Simulation summary

r²SCAN gives Cd<sub>2</sub>Mg<sub>2</sub>SSe<sub>3</sub> (space group P3m1) (remark: without LO-TO splitting) a highest optical phonon frequency at Γ of 356 cm⁻¹.